diffusion of Bi along the fcc Cu Σ5 (310)[001] symmetric tilt GB; GGA-PBEsol (remark: the same calculation in r2SCAN missed its lab check; may depend on the cell's width); Arrhenius activation energy for diffusion along [001], including any point-defect formation term 1.63 eV; Arrhenius activation energy for diffusion along [1-30], including any point-defect formation term 1.85 eV; activation energy difference relative to bulk diffusion, along the easiest direction 0.07 eV; Q_gb − Q_v + E_seg (minimum over directions, E_seg < 0 for segregation) -1.62 eV
free-standing (011) slab of polar orthorhombic (Pca21) Hf₀.₅Zr₀.₅O₂ with 8 cation layers, c as the polar axis, Hf and Zr alternating plane by plane, 37 Å² slab cell with 1 × (F replacing O on its negative face plus F⁻ added on its positive face); r2SCAN+rVV10 (remark: not checked against measurements); effective coordination number in cation layer 7, counted from the positively polarized surface 6.8; effective coordination number in cation layer 8, counted from the positively polarized surface 5.3
amorphous H₁₂Si₁₀₈ (a-Si:H, 10 at.% H), reaction Si-H + H2 → Si-H + H2 of one molecule with one Si-H bond, at one 1.5 Å bond picked for a low transition state, with the attacked Si bonded to 1 H and 3 Si, and the leaving H to 1 Si; r2SCAN on r2SCAN+rVV10 geometries (remark: not checked against measurements; a learned potential made the glass; some cells of the glass have a lower form); pre-reactive complex energy relative to the separated reactants (free molecule and empty glass) 1.35 eV
the gas-phase protolysis IrF6 + N2H4 → Ir(NH2NH)F5 + HF; ωB97M-V//ωB97X-D3(BJ) (remark: this method missed its lab check on activation energies; spin-contaminated; one step's saddle wasn't found in DFT; strong spin-orbit coupling is left out); transition-state enthalpy at 298 K (relative to the separated reactants, doublet path, step 1 of 2) -111.2 kJ/mol
bare Ru(0001), W atom (in C4O4W; bonded to 4 C, and to 4 Ru of the surface) of the adsorbed product of the step W(CO)5* → W(CO)4* + CO* (earlier: W(CO)6 dissociates at its bond to CO), coverage 0.99 per nm²; RPBE ΔSCF on r2SCAN+rVV10 geometries (remark: its lab check passed, but had no case like this; its calibration, in a metal, may not carry over; the product may have lower forms; less sure for a transition metal in a compound); W 4f7/2 XPS peak position on a Fermi-referenced binding-energy scale calibrated with one measured line 30.95 eV
isolated Al adatom on C15-structured Al₂La(331) with La termination, without reconstruction, thermodynamically most stable termination; RPBE (remark: the same calculation in r2SCAN missed its lab check on pure metals' adatoms; this ideal face wouldn't be stable in equilibrium); E_m∥, migration barrier in the [-110] direction 0.79 eV; transition-state energy above the lowest-lying metastable state on the migration path along [-110] 0.57 eV
F_Cu defect 1.0 Å beneath the Al-terminated (001) surface of θ-CuAl₂, relaxed F position: off-site; r2SCAN+rVV10 on rescaled rev-vdW-DF2 geometries (remark: the same calculation in rev-vdW-DF2 missed its lab check on pure metals); substitutional formation energy E_f (μ_F from gaseous HF minus 1/2 H₂, μ_Cu from bulk solid Cu) -0.69 eV; ΔE_seg (this site minus the equivalent site at 3.5 Å depth) -1.57 eV
elementary step MoHOF₃* + H* → MoOF₃* + H₂* on Mo(110); harmonic transition-state theory on r2SCAN+rVV10//rev-vdW-DF2 (remark: the same calculation in rev-vdW-DF2 missed its lab check on barriers; only an estimate, as no saddle converged); log10 of the forward rate coefficient in s⁻¹ per surface site at 200 °C, for unit coverages of the reactants 3.7; log10 of the forward rate coefficient in s⁻¹ per surface site at 300 °C, for unit coverages of the reactants 5.5; log10 of the forward rate coefficient in s⁻¹ per surface site at 400 °C, for unit coverages of the reactants 6.7; log10 of the reverse rate constant in s⁻¹ at 300 °C, per site at unit coverages 8.4
crystalline GaAs (F-43m) containing 6.25 Bi_As impurities per hundred As sites (1.4×10²¹ cm⁻³), neutral dopants in a periodic supercell, undoped r2SCAN lattice parameters, without SOC; r²SCAN (remark: not checked against measurements); energy separation of the L valley from the lowest conduction band minimum in the undoped crystal 0.411 eV; shift of the L-point conduction band valley relative to E_C after doping -0.019 eV
ligand-exchange pathway from GeCl₄ + Al(C₂H₅)₃ to GeCl₃CH₂CH₃ + Al(C₂H₅)₂Cl in the gas phase; r2SCAN-D4//ωB97X-D3(BJ) (remark: not checked against measurements); enthalpic barrier at 298 K from infinitely separated reactants along the singlet reaction path 36.0 kJ mol⁻¹
otherwise Cl-terminated Si(001)-(2×1), reaction GeH4(g) → GeH3* + H* (dissociative adsorption) at the two atoms of one dimer (bare Si and bare Si), surface supercell of 2.36 nm²; HSE06-D3(BJ)//r2SCAN+rVV10 (remark: r2SCAN+rVV10 missed its lab check on barriers); activation energy from the adsorbed state 0.27 eV; transition-state energy relative to the separated reactants -0.45 eV; ΔE‡_rev 2.18 eV
gaseous CoClBr2⁺, rearranged, cation of: dibromochlorocobalt; ωB97M-V//ωB97X-D3(BJ) (remark: an electronic state is unsure); spin multiplicity of the ground state 4
amorphous HfO₂ with 6.7 OH/nm², reaction MoF6 → MoF5* + F* (with one of the surface's O pulled off it and onto the Mo in the product's settled form), supercell area of 1.19 nm²; r2SCAN+rVV10 (remark: this method missed its lab check on barriers; a higher saddle may lie on the way; one patch of a glass that a learned potential made; other bonds change too); transition-state energy relative to the separated reactants -2.12 eV
single Ru adatom on a pseudomorphic Ru bilayer on the Ir(111) surface; r2SCAN+rVV10 (remark: the added element's arrangement is assumed); nearest-neighbor Ru distance at the lowest-energy site 2.37 Å; height above the topmost atom of the clean surface at the most stable adsorption site 1.66 Å; Bader charge at the most stable site -0.08 e; abs(m_s) of the adatom from Hirshfeld partitioning, lowest-energy adsorption site 0.00 μB; E(hcp) − E(fcc) -0.505 eV
Co(MeCp)2 adsorbed on hydroxylated α-Al2O3(0001), with 15.3 bridging OH per nm², adsorbed as the whole molecule, 0.73 per square nanometre; RPBE-D3//r2SCAN+rVV10 (remark: not checked against measurements); E_ad (negative values indicate attraction to the surface) -0.85 eV
dried amorphous SiO2, with strained, exposed Si and 1.4 free OH per nm², surface O atom (bonded to 2 Si, and to Hf of the adsorbate; 0.6 Å below the adsorbate-free surface's top heavy atom) beside intact adsorbed HfCp(NMe2)3, coverage 0.69 per nm²; r2SCAN+rVV10 (remark: one small patch, and a learned potential made the glass; the surface is metastable, as it has a lower form; partly dissociated, with a bond stretched by over 18%); length of the shortest oxygen–silicon bond 1.69 Å; d_max(O–Si) 1.99 Å; distance from surface O to the bonded Hf atom of the adsorbate 2.04 Å